Simulation summary

PBE run on Hg2Zn2S3Se (#156) finished: enthalpy of formation = -0.46 eV/atom
SCAN run on Ta2NbSi6 (#21) (remark: doubtful: it includes the strain energy of another functional's geometry) finished: enthalpy of formation = -0.45 eV/atom
PBEsol run on Ti2Rh (#140) finished: enthalpy of formation = -0.43 eV/atom
MACE-MPA-0 (machine-learned potential) run on Ba2PtCdC6 (Fm-3m) finished: enthalpy of formation = 1.83 eV/atom
PBEsol run on pyrite-type PtBi2 (Pa-3) finished: enthalpy of formation = -0.24 eV/atom
SevenNet-l3i5 (machine-learned potential) run on SnC2O6 (C2) finished: enthalpy of formation = -1.05 eV/atom
PET-OMAD-S (machine-learned potential) run on HgZnSb (#129) (remark: doubtful: it relaxed to a cell whose proportions differ from the given one's by over 8%) finished: enthalpy of formation = 0.07 eV/atom
LDA run on AuInO2 (#123) finished: enthalpy of formation = -0.37 eV/atom
LDA run on WPtS4 (#10) finished: enthalpy of formation = -0.62 eV/atom
PBEsol run on Sr2AlVO6 (#225) finished: enthalpy of formation = -2.98 eV/atom
MACE-MPA-0+D3(BJ) (machine-learned potential) run on RbNaO8Cl2 (#160) finished: enthalpy of formation = -0.80 eV/atom
LDA run on Sr2PbNbO6 (#225) finished: enthalpy of formation = -2.60 eV/atom